Simulation summary

## initially bare Cu(111), then modified (added H: 1.5 per nm²), recoil ejection of CuH from the surface, kick along the outward normal to the group CuH as a whole with ligands that it shared with its neighbours, which has 9 Cu-Cu and 2 H-Cu bonds to the surface and whose Cu lies 0.96 Å below the highest atom, 0.66 nm² cell at 0 K, one trajectory after a recoil of 4.856 eV
r2SCAN molecular dynamics results
strongest force attracting the CuH species back towards the surface: 1.98 eV/Å
height gain of the CuH at peak restoring force: 1.50 angstrom
angle between the CuH velocity and the surface normal at the moment of escape: 21 °
tangential translational energy of the CuH fragment as it breaks free of the surface: 0.05 eV
KE_rot + KE_vib of CuH as it clears the surface: 0.00 eV
slab kinetic energy at the moment of CuH escape: 0.12 eV